DFT results

Crystal & Symmetry & Case & Theory & Remark & Result \\
\hline
bare Ru(0001) & - & reaction CoCp(CO)2 → CoCp(CO)2* (between the inhibitors; CoCp(CO)2 = dicarbonyl(cyclopentadienyl)cobalt) at a full inhibitor layer of (dimethylamino)trimethylsilane (bound by SiMe3(NMe2) → SiC5H14N* + ½ H2; 1.9 per nm²), 1.57 nm² cell & optB88-vdW//r²SCAN+rVV10 & not checked against measurements; its electronic state is in doubt; other bonds change too; the inhibitors move aside, over an unknown barrier & reaction energy (from the separated reactants to the adsorbed products) -2.36 eV \\
the reaction Ni(Me-amd)* → Ni(CH3NC(CH3)NCH2)* + H* on Ni/Si-terminated NiSi(111) & - & Me-amd: N,N'-dimethylacetamidinate & RPBE//rev-vdW-DF2 & this method puts whole depositions too far uphill & reaction energy (each species adsorbed separately) -0.27 eV \\
amorphous InGaZnO4 & - & O atom (bonded to 5 Zn; 3.06 Å from the defect) at interstitial H (charge -1; as a hydroxyl; nearest metals Zn at 2.5 Å, Ga at 2.7 Å, Zn at 2.7 Å, In at 2.8 Å and Zn at 2.8 Å) & r²SCAN & such values missed their lab check; a learned potential made the glass; metals trap two of the electrons, and in HSE06 such forms are almost never as stable as charge +1; includes a lasting rearrangement of the glass & quadrupole coupling C_Q of ¹⁷O 1.74 MHz; field-gradient asymmetry η 0.47 \\
MoO$_{2}$(C$_{2}$H$_{5}$)Cl_ads on molybdenum (110) & - & - & rev-vdW-DF2 & this method missed its lab check & formation energy (against Mo(s), CH4(g), HCl(g), H2O(g) and H2(g)) -2.98 eV \\
baddeleyite (ZrO$_{2}$) & - & Al substituting for Zr, net spin 2 μB at charge +1 and 1 μB at charge 0 & HSE06 + one-dimensional multiphonon theory & the same atoms are lower as another defect; the host also self-traps holes; from an extrapolated curve; such values missed their lab check badly, and real capture can be far faster & direct multiphonon capture cross-section at 300 K (hole capture at charge 0) 1.9e-15 cm²; direct multiphonon capture cross-section at 150 K (hole capture at charge 0) 1.8e-15 cm²; direct multiphonon capture cross-section at 450 K (hole capture at charge 0) 1.9e-15 cm²; direct multiphonon capture coefficient at 300 K (hole capture at charge 0) 1.2e-08 cm³/s; activation energy of the capture cross-section near 300 K (hole capture at charge 0) 0.00 eV \\
polar orthorhombic (Pca21) ZrO2 with Y on 6.25% of the cation sites, Ge on 3.12% of the cation sites and compensating vacancies on 1.56% of the O sites & - & stress-free, one quasi-random Zr29Y2GeO63 cell, uniform polarization reversal with oxygen crossing the cation planes, through Pbcm & r²SCAN+rVV10 & - & mean travel of the anions relative to the cations 0.757 Å; effective charge of an anion over its travel -2.01 e \\
gas-phase ion-pair formation e⁻ + SnMe(OH)2 → Sn(OH)2⁻ + CH3⁺ + e⁻ & - & - & ωB97M-V//ωB97X-D3(BJ) & not checked against measurements & thermochemical threshold energy at 0 K 10.01 eV \\
two-atom system of uncharged Br and Ba in free space & - & lowest electronic state found, relative to the separate atoms & scalar-relativistic LDA & not checked against measurements & interaction energy (0.3 Å apart) 11246.4 eV; interaction energy (0.35 Å apart) 7655.4 eV; interaction energy (0.4 Å apart) 5253.8 eV; interaction energy (0.45 Å apart) 3719.6 eV; interaction energy (0.5 Å apart) 2731.5 eV; interaction energy (0.6 Å apart) 1579.8 eV \\
OH-terminated α-cristobalite SiO$_{2}$(101), 4.9 single SiOH/nm² & - & reaction O-AlMeCl* + NH3 → O-AlCl(NH2)* + CH4 (co-reactant's ligand exchange; following O-H* + AlMe2Cl → O-AlMeCl* + CH4; the grafted Al is bonded to one O and one OH of the surface), 1.63 nm² cell & ωB97M-V//r²SCAN+rVV10 with a CCSD(T) cluster correction & not checked against measurements & adsorption energy before reaction (negative if bound) -1.20 eV; reaction energy (from the separated reactants to the separated products) -0.84 eV; reaction energy (from the separated reactants to the adsorbed products, before desorption) -1.02 eV; desorption energy of the gaseous product 0.17 eV \\
AlBrCl2 adsorbed on Al-terminated Al3Ti(110) & - & - & rev-vdW-DF2 & - & shortest bond from adsorbate Al to surface Ti 2.73 Å; shortest bond from adsorbate Al to surface Al 2.92 Å; shortest bond from adsorbate Cl to surface Al 2.37 Å; Al-Br bond length within the adsorbate 2.34 Å; Al-Cl bond length within the adsorbate 2.37 Å \\
parallel bilayer of H-MoTe2 in AbA AbA stacking & - & at -4% biaxial strain, sites lettered from the bottom, anions in capitals & rev-vdW-DF2 & not checked against measurements; sensitive to the choice of valence shells & energy relative to AbA BcB stacking 77.16 meV per unit cell; interlayer spacing between the facing atomic planes 4.169 Å \\
SiGe & F-43m & recoiling Ge atom, bonded to 4 Si, 144-atom cell at 0 K, kicked about 3° off [100], 52° from pointing at a bonded neighbour, on a line that passes 1.8 Å from the Si atom 4.2 Å ahead, one trajectory after a recoil of 17.2 eV & HSE06 on r²SCAN geometries & not checked against measurements & potential energy over the perfect crystal's (at the trajectory's highest frame) 15.17 eV \\
polar orthorhombic (Pca21) Hf0.5Zr0.5O2 with Lu on 6.25% of the cation sites and compensating vacancies on 1.56% of the O sites & - & stress-free, one quasi-random Hf15Zr15Lu2O63 cell, uniform polarization reversal with the polar and spacer layers swapping roles & HSE06 on r²SCAN+rVV10 geometries & not checked against measurements & switching barrier 48.2 meV per formula unit \\
freestanding (110)-oriented rutile TiO$_{2}$ (P42/mnm) film 4 cation layers thick & - & 2×1 cell, with 2 × (O replaced by NH) on each face per 38 Å² cell & r²SCAN+rVV10 & not checked against measurements & change from the bulk in the spacing between cation layers 1 and 2 (counted from the surface, mean of both faces) -0.9 %; change from the bulk in the spacing between cation layers 2 and 3 (counted from the surface, mean of both faces) 1.0 % \\
model native oxide of W: a-WO$_{3}$, 4.1 OH nm⁻² & - & reaction O-H* + Hf(NMe2)4 → O-Hf(NMe2)3* + HNMe2 (Hf(NMe2)4 = tetrakis(dimethylamido)hafnium) at a full inhibitor layer of acetic acid (bound by AcOH + OH* → C2H3O2* + H2O; 3.4 per nm²), less one molecule per cell,, 1.46 nm² cell & r²SCAN+rVV10 & not checked against measurements; from a constrained structure, not a true saddle; may be too low, as electrons probably enter the slab's coarsely sampled conduction band; one patch of a glass that a learned potential made; the constraint may raise the top & transition-state energy (relative to the separated reactants) -0.97 eV; activation barrier (from the adsorbed state) 0.63 eV; shift of the transition-state energy by the inhibitor (inhibited less uninhibited surface, each at its best site) 0.43 eV \\
W on an outer site of N in free-standing monolayer WSi2N4 & - & - & rev-vdW-DF2 & such values missed their lab check & transition level above valence band (0/-1) 1.11 eV; transition level below conduction band (0/-1) 0.97 eV; transition level relative to the vacuum level (0/-1) -4.24 eV \\
bilayer of WSSe (S-W-Se from the bottom) on MoSSe (S-Mo-Se from the bottom) midway between AbA BcB and AbA CaC stacking & - & sites lettered from the bottom, anions in capitals, strained to a common lattice & HSE06-D3(BJ) on r²SCAN+rVV10 geometries & not checked against measurements; sensitive to the layer spacing, which this method didn't relax & energy relative to AbA BcB stacking 31.21 meV per unit cell \\
amorphous In-Zn oxide (In:Zn = 1:1) & - & O atom (bonded to 1 In and 3 Zn; 3.60 Å from the defect) at interstitial H (charge -1; as a hydroxyl; nearest metals Zn at 2.2 Å, Zn at 2.4 Å, In at 2.6 Å, In at 2.6 Å and In at 2.7 Å) & LAK on r²SCAN geometries & such values missed their lab check; a learned potential made the glass; metals trap two of the electrons, and in HSE06 such forms are almost never as stable as charge +1; includes a lasting rearrangement of the glass; the sign means little, as η is near 1 & quadrupole coupling C_Q of ¹⁷O 2.14 MHz \\
(001)-oriented polar orthorhombic Hf$_{0.5}$Zr$_{0.5}$O$_{2}$ film (space group Pca2_1) between two short-circuited RhAl(110) electrodes & - & 8 cation planes thick, ordered alloy, CsCl-type RhAl strained to fit the film, abrupt single-domain model, polarization counted from cubic fluorite, polarized from bottom to top, with one O moved from the film's outermost layer into the electrode at the top interface, one per 79 Å², neutral cell & RPBE on r²SCAN+rVV10 geometries & not checked against measurements; an electrode reconstructed; the defect is spread over several sites; an unfinished lab check has two electrodes in the wrong order & energy to move that O into the electrode 3.10 eV \\
conversion of adsorbed CHCHCCHO and adsorbed oxygen into adsorbed CHCHCCO and adsorbed OH on Cu(111) & - & - & rev-vdW-DF2 & - & C-H distance in the transition state (breaking bond) 1.37 Å; H-O distance in the transition state (forming bond) 1.27 Å; magnitude of the transition state's imaginary frequency (rigid slab) 1610 cm-1; net Bader charge on the adsorbate in the transition state -1.72 e; zero-point correction to the forward barrier -0.17 eV \\
Si & Fd$\bar{3}$m & primary knock-on silicon atom, bonded to 4 Si, 144-atom cell at 0 K, kicked along [-0.04 -0.73 1], 35° from pointing at a bonded neighbour, on a line that passes 0.6 Å from the Si atom 3.8 Å ahead & r²SCAN molecular dynamics & not checked against measurements; may be too low, as the damage wasn't relaxed; from the kinematics of one head-on collision with a free atom & minimum H ion energy to give the threshold recoil (for any lasting damage) 194 eV; minimum He ion energy to give the threshold recoil (for any lasting damage) 59.5 eV; minimum B ion energy to give the threshold recoil (for any lasting damage) 32.4 eV; minimum F ion energy to give the threshold recoil (for any lasting damage) 27.0 eV; minimum Ar ion energy to give the threshold recoil (for any lasting damage) 26.8 eV; minimum As ion energy to give the threshold recoil (for any lasting damage) 32.8 eV \\
amorphous phase of In-Ga-Zn-O with 3:1:2 cation stoichiometry & - & 12 non-hydroxyl O atoms (those within 4 Å of the defect) at interstitial H (charge +1; as a hydroxyl; nearest metals Zn at 2.3 Å, Zn at 2.3 Å, Zn at 2.5 Å, In at 2.6 Å and In at 2.7 Å) & r²SCAN & not checked against measurements; a learned potential made the glass; without the cell's charged background, about 0.2 eV higher per unit of positive charge & mean initial-state O 1s binding-energy shift (relative to the same atoms without the defect) 0.11 eV \\
reaction Ti(C2H4)I3* → TiI3* + C2H4* on Al-terminated γ-TiAl(110) & - & - & optB88-vdW//rev-vdW-DF2 & the same calculation in rev-vdW-DF2 missed its lab check & activation barrier from the adsorbed reactant 0.43 eV \\
the (21-31) twin boundary in hcp Hf & - & - & RPBE & not checked against measurements; may depend on the cell's size; the boundary is a wide layer & work of separation 2.74 J/m² \\
the gas-phase dissociation CdBr2 → CdBr + Br & - & - & ωB97M-V//ωB97X-D3(BJ) & not checked against measurements & bond dissociation energy at 0 K 3.42 eV \\
single Zr adatom on a free-standing pristine 1T-SnS$_{2}$ monolayer & - & at its deepest site & r²SCAN+rVV10 & - & distance from the sheet's mid-plane 0.40 Å; Bader charge of Zr 2.12 e; shortest Zr-S distance 2.45 Å \\
MeOH adsorbed on bare bixbyite In2O3(111) & - & coverage 0.56 per nm², intact & r²SCAN+rVV10 & - & deformation energy of the surface 0.07 eV; deformation energy of the adsorbate 0.05 eV; interaction energy of the deformed adsorbate and surface -1.24 eV; nonlocal dispersion term of the adsorption energy -0.18 eV; zero-point energy change on adsorption 0.06 eV; highest harmonic wavenumber of the adsorbate 3155 cm-1 \\
amorphous phase of In-Ga-Zn-O with 1:3:2 cation stoichiometry & - & Zn atom (with a share of the trapped electrons; neighbours O at 1.88, 2.01 and 2.14 Å; nearest metal Ga at 2.44 Å; 1.4 Å from the defect) at an O vacancy (charge 0; the missing O was bonded to 1 Ga and 3 Zn; nearest metals Zn at 1.4 Å, Ga at 1.6 Å, Zn at 2.0 Å, Zn at 2.0 Å and Ga at 3.1 Å) & r²SCAN & not checked against measurements; a learned potential made the glass; with the core hole its sign may differ & initial-state Zn 1s binding-energy shift (relative to its element's mean in the defect-free film) 0.76 eV; initial-state Zn 1s binding-energy shift (relative to the same atom without the defect) 0.93 eV \\
two-atom system of uncharged Kr and Sr in free space & - & lowest electronic state found, head-on collision, by centre-of-mass energy & scalar-relativistic r²SCAN & not checked against measurements & distance of closest approach (at 1000 eV) 0.629 Å; distance of closest approach (at 3000 eV) 0.4467 Å \\
SiO$_{2}$/Si(110) interface & - & O atom (bonded to 2 Si at 1.61 to 1.62 Å with an angle of 153°; 2.5 Å from the defect's centre; 4.9 Å into the amorphous SiO2 from the interface) at an O vacancy (charge 0; 5.5 Å into the amorphous SiO2 from the interface) in a stack & PBEsol ΔSCF on HSE06 geometries & atoms' shifts narrowly missed their lab check; one small model of the interface & core-level O 1s binding-energy shift (relative to the mean line inside the amorphous SiO2 without the defect) -0.10 eV; initial-state part of the O 1s shift (relative to the mean line inside the amorphous SiO2 without the defect) 0.08 eV; final-state (screening) part of the O 1s shift (relative to the mean line inside the amorphous SiO2 without the defect) -0.18 eV \\
amorphous ternary oxide containing indium and zinc in a mole ratio of 5 to 1 & - & H atom (of a hydroxyl; nearest O at 0.976 and 2.01 Å; its O has In at 2.27 Å (which has 5 O), In at 2.39 Å (6 O), In at 2.43 Å (6 O)) at interstitial H (charge +1; as a hydroxyl; nearest metals In at 2.4 Å, In at 2.5 Å, In at 2.6 Å, In at 2.8 Å and In at 3.3 Å) & HSE06 on r²SCAN geometries & such values missed their lab check, which had only other elements; a learned potential made the glass & quadrupole coupling C_Q of ²H 0.266 MHz; field-gradient asymmetry η 0.06 \\
SiBr$_{2}$* → SiBr* + Br* on Si-terminated C54-TiSi$_{2}$(111) (17.6 preadsorbed Si/nm²) & - & 1.36 nm² cell & r²SCAN+rVV10//rev-vdW-DF2 & the same calculation in rev-vdW-DF2 missed its lab check on clean surfaces' barriers; the surface itself rearranges; the layer rearranges into a lower form than its reference; the layer has a lower arrangement that the search missed; the barrier may be far too high, as the path may not begin at the reactant's lowest pose; the search may have missed a lower arrangement of the layer & activation barrier from the adsorbed reactant 0.44 eV; reverse activation barrier from the separately adsorbed products 0.79 eV \\